DFT results

formula  space group  system  theory  remark  workfunction [eV]
La2Rh2In(100) surface  P4/mbm  d_slab = 3.8 Å  r²SCAN  doubtful  2.33
Ag5Cu4(010) surface  Fmm2  d_slab = 11.8 Å  GGA-PBEsol  -  4.44
Ti2VN3(010) surface  P21/m  d_slab = 8.8 Å  MGGAC  -  3.25
BaMg2AuZn(100) surface  I4mm  d_slab = 9.0 Å  PBEsol+D3(BJ)  -  3.17
Pd8Zn2Sb(110) surface  C2/m  d_slab = 11.6 Å  vdW-DF-cx  -  4.55
Co3Pt3Ni2(100) surface  Immm  d_slab = 7.3 Å  r²SCAN  -  4.85
CaPtAl2  R3m  (11-20) surface, 8.6 Å film  r2SCAN+SOC  -  3.88
BaAuGa2  -  (001) slab, film thickness ~14 Å, plane indexed on the ordered lattice, In replacing the outermost Ga atoms  optB88-vdW  -  3.95
Sc2SbSe  P-6m2  (11-20) surface, 5.9 Å film  LDA  -  4.17
Sn5As4P  I4/mmm  (100) surface, 8.0 Å film  r²SCAN  -  4.95
RuPdGa2  -  (110) slab, t ≈ 9 Å, outermost Ga atoms replaced with Sn  HISS  -  4.44
Hf3Zr2C2N3(110) surface  I4mm  d_slab = 4.6 Å  r²SCAN  doubtful: the k-mesh, or the interpolation on it, may be too coarse  2.64
Bi2Sb2Te3(11-20) surface  R-3m  d_slab = 6.6 Å  r²SCAN  -  4.55
Hf5Co4Pd(110) surface  P4/mmm  d_slab = 8.8 Å  vdW-DF2  doubtful  3.61
Y2ZrRh3  P-3m1  (10-10) surface, 4.1 Å film  r2SCAN+SOC  doubtful  3.00
Ir5CoAl4  -  (110) film, about 8 Å thick, with Cu for the outermost Co  HISS  doubtful  5.05